Computed values

Compound & Case & Theory & Remark & Binding energy (positive if bound) relative to 2 separate atoms of interstitial H 2.1 Å into the amorphous SiO2 (Fermi level at mid-gap of 4H-SiC) [eV] & Binding energy (positive if bound) relative to 2 separate atoms of interstitial H 2.1 Å into the amorphous SiO2 (Fermi level at the CBM of 4H-SiC) [eV] \\
\hline
an O vacancy with added 2 H near the interface of SiO2 on 4H-SiC(11-20) & 0.6 Å into the amorphous SiO2 from interface 1 & hybrid DFT (HSE06) & one site in one model; the passivant doesn't stay bonded at the defect; involves a charge that breaks a bond of the interface's own; not checked against measurements & 1.30 & -0.95 \\